Simulation summary

According to r2SCAN+rVV10, one N2 molecule in SiO₂ (amorphous) (guest at the saddle point in one glass model's migration bottleneck, inside a ring with 7 Si and 7 O members, centred 2.08 Å from the nearest atom before gas insertion, tightest contact N to O 2.65 Å) (remark: a learned potential made the glass) has a QTAIM charge of the molecule of -0.02 e, a bond length of the molecule of 1.112 Å, a greatest distance moved by any atom of the glass of 0.59 Å and a strain energy E_strain of the host glass of 0.39 eV.